Computed values

CuO$_3$Y (space group Pbcm), compare: mixture / PBEsol / volume in PBEsol 11.90 Å³ per atom / formation energy in PBEsol -2.133 eV per atom
N$_3$SnTi$_6$ (space group Cmcm), compare: mixture / PBEsol / volume in PBEsol 12.74 Å³ per atom / formation energy in PBEsol -1.355 eV per atom / largest moment on an atom in PBEsol 0.00 μB
Zr9O10 (space group C2), compare: mixture / PBEsol / volume in PBEsol 12.23 Å³ per atom / formation energy in PBEsol -2.873 eV per atom